With r²SCAN, we obtain for a H substitutional on Sb (H_Sb) in Al8SbAs7 (F-43m) (atomically ordered alloy) a QTAIM charge of the H atom with the defect in the +2 charge state of -0.80 e and a QTAIM charge of the H atom with the defect in the 0 charge state of -0.85 e.